First-principles data

Q: What does r2SCAN+rVV10 give for the reaction O-H* + Hf(NMe2)4 → O-Hf(NMe2)3* + HNMe2 (Hf(NMe2)4 = tetrakis(dimethylamido)hafnium) at a full inhibitor layer of dichlorodimethylsilane (bound by SiMe2Cl2 + H* → SiC2H6Cl* + HCl; 3.3 per nm²), less one molecule per cell, on non-crystalline HfO2 with 6.7 surface OH groups per square nanometer (cell footprint 1.19 nm²) (remark: one patch of a glass that a learned potential made)?
A: The atoms-in-molecules (AIM) charge of the reacting O atom at the transition state is -1.32 e, the atoms-in-molecules (AIM) charge of the reacting H atom at the transition state is 0.56 e, the atoms-in-molecules (AIM) charge of the reacting Hf atom at the transition state is 2.47 e and the atoms-in-molecules (AIM) charge of the reacting N atom at the transition state is -1.25 e.

Task: estimate the r2SCAN+rVV10 result for the reaction O-H* + MoCl5 → O-MoCl4* + HCl at a full inhibitor layer of (dimethylamino)dimethyl(3,3,3-trifluoropropyl)silane (bound by SiMe2(C2H4CF3)(NMe2) + H* → SiC5H10F3* + C2H7N; 1.8 per nm²) on non-crystalline Al2O3 with 7.2 surface OH groups per square nanometer (cell footprint 1.11 nm²) (remark: an unconfirmed saddle; one patch of a glass that a learned potential made; the slab has a lower form).
Answer: atoms-in-molecules (AIM) charge of the reacting O atom at the transition state -1.26 e, atoms-in-molecules (AIM) charge of the reacting Mo atom at the transition state 2.21 e and atoms-in-molecules (AIM) charge of the reacting Cl atom at the transition state -0.51 e